Calculations on the (10-10) surface of LiYCu2P2 [P-3m1] (10.2 Å film) with HSE06 (remark: doubtful: it includes the strain energy of another functional's geometry) yield a surface formation energy of 1.5 J/m².